Simulation summary

alpha-Al2O3 (R-3c), Si on Al's site next to interstitial O, charge 0, spin 1/2, about C1 symmetry, nucleus: O with 1 Si at 1.70 Å and 3 Al at 1.90 to 2.02 Å, 2.08 Å from the atom with the most spin by hybrid DFT (HSE06) (remark: this charge is never the stable one) → net p spin on the atom (in its PAW sphere) 0.034 electrons
HfZrO4 (No. 7), C on the O site paired with Sc on the Hf site (CO–ScHf), polar orthorhombic phase, Hf and Zr in alternate (001) planes, charge 0, spin 1/2, on the O site with 2 Hf and 1 Zr at a mean 2.11 Å, about C1 symmetry, nucleus: O with 2 Hf at 2.10 to 2.22 Å and 2 Zr at 2.12 to 2.34 Å, 4.64 Å from the atom with the most spin by hybrid DFT (HSE06) (remark: this charge is never the stable one) → net p spin on the atom (in its PAW sphere) 0.006 electrons
cubic Y2O3 (No. 206), N on the O site paired with an Y vacancy (NO–VY), charge -3, spin 1/2, on the Y site with 6 O at a mean 2.28 Å, about C1 symmetry, nucleus: N with 3 Y at 2.22 to 2.31 Å, part of the defect and with the most spin by hybrid DFT (HSE06) → net p spin on the atom (in its PAW sphere) 0.520 electrons
baddeleyite (ZrO2), Hf on the Zr site paired with N on the O site (HfZr–NO), charge 0, spin 1/2, on the O site with 3 Zr at a mean 2.09 Å, about C1 symmetry, nucleus: O with 1 Hf at 2.04 Å and 2 Zr at 2.08 to 2.16 Å, 2.82 Å from the atom with the most spin by hybrid DFT (HSE06) (remark: this charge is never the stable one) → net p spin on the atom (in its PAW sphere) 0.024 electrons
wurtzite AlN (No. 186), Ca on the Al site paired with Mg on the Al site (CaAl–MgAl), charge -1, spin 1/2, about Cs symmetry, nucleus: N with 2 Al at 1.86 Å, 1 Mg at 2.08 Å and 1 Ca at 2.19 Å, with the most spin by hybrid DFT (HSE06) → net p spin on the atom (in its PAW sphere) 0.506 electrons
monoclinic HfO2 (No. 14), Pd on the Hf site (PdHf), charge -1, spin 1/2, about C1 symmetry, nucleus: O with 3 Hf at 2.14 to 2.29 Å and 1 Pd at 2.19 Å, 2.19 Å from the atom with the most spin by hybrid DFT (HSE06) → net p spin on the atom (in its PAW sphere) 0.009 electrons
rutile SnO2 (P42/mnm), Ta on Sn's site next to a vacancy of Sn, charge -2, spin 1/2, about C1 symmetry, nucleus: O with 3 Sn at 2.07 to 2.08 Å, 2.63 Å from the atom with the most spin by hybrid DFT (HSE06) → net p spin on the atom (in its PAW sphere) 0.055 electrons
wurtzite ZnO, N on the O site paired with S on the O site (NO–SO), charge +2, spin 1/2, about C1 symmetry, nucleus: N with 1 S at 1.67 Å and 3 Zn at 2.05 to 2.09 Å, part of the defect and with the most spin by hybrid DFT (HSE06) → net p spin on the atom (in its PAW sphere) 0.296 electrons
InGaZnO4 (No. 10), Re on the Ga site (ReGa), Ga and Zn ordered in rows, charge +2, spin 1, about Cs symmetry, nucleus: O with 1 Re at 1.96 Å and 3 In at 2.25 to 2.31 Å, 1.96 Å from the atom with the most spin by hybrid DFT (HSE06) → net p spin on the atom (in its PAW sphere) 0.064 electrons
α-quartz SiO2 (No. 154), Hf on the Si site paired with Zr on the Si site (HfSi–ZrSi), charge +1, spin 1/2, about C1 symmetry, nucleus: O with 1 Hf at 2.08 Å and 1 Zr at 2.19 Å, with the most spin by hybrid DFT (HSE06) → net p spin on the atom (in its PAW sphere) 0.697 electrons
bixbyite In2O3 (Ia-3), Zr on In's site next to interstitial F, charge +1, spin 1/2, on the In site with 6 O at a mean 2.19 Å, about C1 symmetry, nucleus: O with 2 In at 2.13 to 2.33 Å, 1 Zr at 2.14 Å and 1 F at 2.23 Å, with the most spin by hybrid DFT (HSE06) (remark: a lower, rearranged state exists) → net p spin on the atom (in its PAW sphere) 0.687 electrons
zircon-type ZrSiO4, La on the Zr site paired with an O vacancy (LaZr–VO), charge +2, spin 1/2, about C1 symmetry, nucleus: O with 1 Si at 1.65 Å and 2 Zr at 2.12 to 2.88 Å, with the most spin by hybrid DFT (HSE06) (remark: the defect's images may have set the spin's place) → net p spin on the atom (in its PAW sphere) 0.495 electrons
wurtzite GaN (No. 186), O on the N site paired with a N vacancy (ON–VN), charge +1, spin 1/2, about Cs symmetry, nucleus: N with 4 Ga at 1.93 to 1.97 Å, 3.61 Å from the atom with the most spin, mean of 2 alike by hybrid DFT (HSE06) → net p spin on the atom (in its PAW sphere) 0.013 electrons
HfSiO4 (I41/amd), B on Si's site next to P on Si's site, charge -1, spin 1/2, about C1 symmetry, nucleus: O with 1 P at 1.68 Å and 2 Hf at 2.11 to 2.18 Å, 1.68 Å from the atom with the most spin by hybrid DFT (HSE06) (remark: this charge is never the stable one) → net p spin on the atom (in its PAW sphere) 0.123 electrons
hexagonal La2O3, Fe on the La site (FeLa), charge +3, spin 2, about C1 symmetry, nucleus: O with 5 La at 2.61 to 2.81 Å and 4 O at 2.87 to 2.95 Å, 3.43 Å from the atom with the most spin by hybrid DFT (HSE06) (remark: this charge is never the stable one; a lower, rearranged state exists) → net p spin on the atom (in its PAW sphere) 0.709 electrons
h-BN (P63/mmc), Mg on B's site next to a vacancy of N, at the measured lattice, charge -1, spin 1/2, about Cs symmetry, nucleus: N with 3 B at 1.44 to 1.45 Å, 3.48 Å from the atom with the most spin, mean of 2 alike by hybrid DFT (HSE06) → net p spin on the atom (in its PAW sphere) 0.006 electrons
MgO (No. 225), Ga on the Mg site paired with H at an interstitial site (Ga(Mg)–H(i)), charge +1, spin 1/2, about C4v symmetry, nucleus: O with 5 Mg at 2.11 to 2.20 Å and 1 Ga at 2.12 Å, 2.56 Å from the atom with the most spin, mean of 4 alike by hybrid DFT (HSE06) (remark: this charge is never the stable one) → net p spin on the atom (in its PAW sphere) 0.059 electrons
α-quartz GeO2 (No. 152), Hf on the Ge site paired with P on the Ge site (HfGe–PGe), charge 0, spin 1/2, about C1 symmetry, nucleus: O with 2 Ge at 1.73 to 1.79 Å, 1.79 Å from the atom with the most spin, the higher in isotropic coupling's size of 2 such by hybrid DFT (HSE06) (remark: this charge is never the stable one) → net p spin on the atom (in its PAW sphere) 0.052 electrons
β-Si3N4, Mg on the Si site paired with O at an interstitial site (Mg(Si)–O(i)), charge -1, spin 1/2, about Cs symmetry, nucleus: N with 2 Si at 1.64 to 1.65 Å and 1 Mg at 1.91 Å, 3.89 Å from the atom with the most spin by hybrid DFT (HSE06) → net p spin on the atom (in its PAW sphere) 0.008 electrons
sinoite (Si2N2O), B on the Si site paired with a N antisite on the O site (BSi–NO), charge 0, spin 1, about C1 symmetry, nucleus: N with 1 B at 1.55 Å and 2 Si at 1.72 to 1.73 Å, 2.53 Å from the atom with the most spin by hybrid DFT (HSE06) → net p spin on the atom (in its PAW sphere) 0.044 electrons
rutile TiO2 (No. 136), Cr on the Ti site (CrTi), charge +1, spin 1/2, about C1 symmetry, nucleus: O with 1 Cr at 1.84 Å and 2 Ti at 2.00 to 2.07 Å, 1.84 Å from the atom with the most spin by hybrid DFT (HSE06) → net p spin on the atom (in its PAW sphere) -0.015 electrons
beta-Ga2O3 (No. 12), Fe on the Ga site paired with Zr on the Ga site (FeGa–ZrGa), charge +1, spin 5/2, on the Ga site with 6 O at a mean 2.00 Å and the Ga site with 6 O at a mean 2.00 Å, about C1 symmetry, nucleus: O with 1 Ga at 1.85 Å, 1 Fe at 2.01 Å and 1 Zr at 2.01 Å, 2.01 Å from the atom with the most spin by hybrid DFT (HSE06) → net p spin on the atom (in its PAW sphere) 0.078 electrons